HfNb7C6Si2 (P3m1), W substituting for Nb (site 5 of 7), 14.3% W / DFT (r2SCAN) / lattice constant a: 3.188 Å / lattice constant c: 22.91 Å / mean distance from the doped site to its 3 nearest neighbours: 2.133 Å / change in volume per atom: -1.102 %
K4SnO4 (P-1, No. 2), Na_K (site 4 of 4), 1 in 16 / DFT (r2SCAN) / lattice constant a: 6.486 Å / lattice constant b: 6.434 Å / lattice constant c: 9.712 Å / mean distance from the doped site to its 5 nearest neighbours: 2.602 Å / change in volume per atom: -1.615 %